Simulation summary

compound, space group, system, functional, remark, formation energy E_f [eV]
LiPd, P-6m2, "neutral Pd vacancy, 36-atom cell, Li-rich", PET-MAD-S 1.6 (machine-learned potential), -, 0.90
ordered Ga0.25Al0.75N, "P-42m, tetragonal", "neutral N self-interstitial (N_{i}), referenced to the elemental phases, 32 atoms per supercell, biaxial ε_∥ = -3% in (001)", GGA-PBEsol, -, 5.17
ordered Cd0.25Mg0.75O, "Pm, monoclinic", "neutral Cd monovacancy (V_{Cd}), 32-atom supercell, referenced to the pure elements", TPSS, doubtful: it includes the strain energy of another functional's geometry, 4.83
KFeSe2, "C2, monoclinic", "neutral Se monovacancy (V_{Se}), 32-atom supercell, referenced to the pure elements", r²SCAN, -, 2.00
ordered Hg0.4Zn0.6S0.8Se0.2, "Cm, monoclinic", "neutral antisite Zn on the Hg sublattice (Zn_{Hg}) (next to 4 S), 30-atom supercell, referenced to the pure elements", GGA-PBE, doubtful: it includes the strain energy of another functional's geometry, -1.64
Nb2Mo2Se5Te3, Pm, "neutral Se vacancy (site 5 of 5), 24-atom cell, from the pure elements", r2SCAN+rVV10, doubtful: it includes the strain energy of another functional's geometry, 2.72
FeCoB2, "Pmn2_1, orthorhombic", "neutral Fe monovacancy (V_{Fe}), 32-atom supercell, referenced to the pure elements", PET-OMat-S (machine-learned potential), -, 1.60
ordered Ga0.5Al0.5B2N3, "Cm, monoclinic", "neutral N monovacancy (V_{N}) (site 4 of 6), 36-atom supercell, referenced to the pure elements", GGA-PBE, -, 4.35
MgInAlO4, "Imma, orthorhombic", "neutral In monovacancy (V_{In}), 28-atom supercell, referenced to the pure elements", BLYP, doubtful: it includes the strain energy of another functional's geometry, 6.63
CaMnSi, "P4/nmm, tetragonal", "neutral Si monovacancy (V_{Si}), 24-atom supercell, referenced to the pure elements", vdW-DF2, doubtful: it includes the strain energy of another functional's geometry, 2.25
ordered Ge0.2Si0.8, "Cm, monoclinic", "neutral Li interstitial defect (Li_{i}), Si-rich environment, 30 atoms per supercell", AM05, doubtful: it includes the strain energy of another functional's geometry, 0.28
Si2CGe, "P-4m2, tetragonal", "neutral C monovacancy (V_{C}), 32-atom supercell, referenced to the pure elements", PET-OMat-S (machine-learned potential), -, 0.58